rhombohedral AlGa3N3P in R3m / AM05 / calculated E_gap: 0.27 eV
triclinic C4H4GaI3N2 in P-1, pressurized to 4 GPa / LDA / calculated E_gap: 1.78 eV
cubic AuNi3S in Pm-3m / PBEsol+DMFT / calculated E_gap: 0.00 eV
monoclinic C8H4N2S2 in P2_1/c / DD-r2SCANH / calculated E_gap: 5.09 eV
tetragonal Al4GaN5 in I4/m / DD-r2SCANH / calculated E_gap: 5.51 eV
monoclinic Cu4PbS4Se2Si in Cm, biaxial ε∥ = -1.2%, (001) plane / r²SCAN / calculated E_gap: 0.00 eV
tetragonal Cd2CuGaS4 in I-42m / GLLB-SC / calculated E_gap: 2.03 eV
monoclinic Pb2S4SnZn in C2/m / HSE / calculated E_gap: 0.63 eV
monoclinic Cs2Pb2STe2 in C2/m / HSE / calculated E_gap: 1.40 eV
cubic Cs2F6LiN in Fm-3m, pressurized to 6 GPa / r2SCANh / calculated E_gap: 3.91 eV
hexagonal CuMg3Si2Y3 in P-62m / HSE / calculated E_gap: 0.00 eV
TiAgAl3 in P3m1, at 15 GPa / OFR2 / calculated E_gap: 0.00 eV
trigonal Mo2S8Ti in P-3m1, pressurized to 3 GPa / rSCAN (remark: doubtful: the cell's symmetry or starting geometry may have kept it from a lower structure) / calculated E_gap: 0.00 eV
VNbCN in C2/m, at 12 GPa / mBEEF / calculated E_gap: 0.00 eV
TiSn2O6 in P-31m / DSH / calculated E_gap: 4.88 eV
triclinic C52H46O4 in P-1 / HSE06+D3 / calculated E_gap: 2.66 eV